Calculated properties

gas-phase reaction ScCl₂F + HF → ScClF₂ + HCl by ωB97X-D3(BJ) → Sc-F bond length in the first product (bond formed by the reaction) 1.83 angstrom, Mayer bond order between the newly bonded Sc and F atoms in the first product 0.92, Hirshfeld atomic charge of scandium in product 1 0.90 e, d(H–Cl) of the new bond in the second product 1.28 angstrom, H–Cl Mayer bond order in the second product (new bond) 0.99